Simulation summary

We ran PBE+D3(BJ) on 1T-nickel ditelluride and found that its density of electronic states g(E) within roughly 0.2 eV on either side of the Fermi level is 0.535 states/eV per atom, its average band velocity magnitude at E_F is 5.957 10⁵ m/s, its orientationally averaged unscreened plasma frequency is 5.479 eV, its basal-plane Drude plasma energy ħω_p is 5.574 eV, its unscreened plasma frequency along c is 5.284 eV and its orientationally averaged ρλ figure of merit is 12.24 10⁻¹⁶ Ω m². We ran PBE+D4 on the Au-Al compound AuAl (P2_1/m) and found that its density of electronic states g(E) within roughly 0.2 eV on either side of the Fermi level is 0.275 states/eV per atom. When rock-salt YS (Fm-3m) is calculated with DFT-LDA, the density of electronic states g(E) within roughly 0.2 eV on either side of the Fermi level is 0.427 states/eV per atom and the average band velocity magnitude at E_F is 9.229 10⁵ m/s. When Cr3Si-type triniobium aluminide (+1% equibiaxial strain in (110)) is calculated with r2SCAN meta-GGA, the density of electronic states g(E) within roughly 0.2 eV on either side of the Fermi level is 1.303 states/eV per atom and the ⟨σ_∥⟩ (tension positive) is 0.858 GPa. When MoHfO4 (molybdenum hafnium oxide) (Cmmm) (at p = 8 GPa) is calculated with LDA+U, the density of electronic states g(E) within roughly 0.2 eV on either side of the Fermi level is 0.223 states/eV per atom, the spin polarization around the Fermi energy is 100 % and the largest atomic spin magnetic moment is 1.894 μB. When molybdenum mononitride (P6_3/mmc) is calculated with DFT (PBEsol), the density of electronic states g(E) within roughly 0.2 eV on either side of the Fermi level is 0.400 states/eV per atom. When SnSi4C2Ge3 (Cm) (+1% biaxial strain in the (001) plane) is calculated with DFT (PBEsol), the density of electronic states g(E) within roughly 0.2 eV on either side of the Fermi level is 0.071 states/eV per atom, the elastic strain energy is 2.169 meV per atom and the ⟨σ_∥⟩ (tension positive) is 1.984 GPa. We ran DFT (PBE) on VSi4C5 (P3m1) and found that its density of electronic states g(E) within roughly 0.2 eV on either side of the Fermi level is 0.188 states/eV per atom, its spin polarization around the Fermi energy is 5.91 % and its largest atomic spin magnetic moment is 0.709 μB. When molybdenum phosphide (P-6m2) is calculated with r2SCAN meta-GGA, the density of electronic states g(E) within roughly 0.2 eV on either side of the Fermi level is 0.359 states/eV per atom and the average band velocity magnitude at E_F is 6.635 10⁵ m/s. We ran DFT (PBEsol) on the Mn-Zn compound MnZn3 (Pm-3m) (remark: not the ground state) and found that its density of electronic states g(E) within roughly 0.2 eV on either side of the Fermi level is 0.547 states/eV per atom, its average band velocity magnitude at E_F is 4.827 10⁵ m/s, its spin polarization around the Fermi energy is -15.31 %, its Voigt–Reuss–Hill shear modulus is 59.86 GPa, its VRH Young's modulus is 150.5 GPa and its C11 is 154.1 GPa. When AgCrF3 (I4/mcm) (spins alternating (101) planes) is calculated with PBE+U, the density of electronic states g(E) within roughly 0.2 eV on either side of the Fermi level is 0.268 states/eV per atom, the spin polarization around the Fermi energy is -81.70 % and the largest atomic spin magnetic moment is 3.568 μB. We ran DFT (PBE) on Ti2CN (P4/mmm) and found that its density of electronic states g(E) within roughly 0.2 eV on either side of the Fermi level is 0.320 states/eV per atom and its average band velocity magnitude at E_F is 5.903 10⁵ m/s.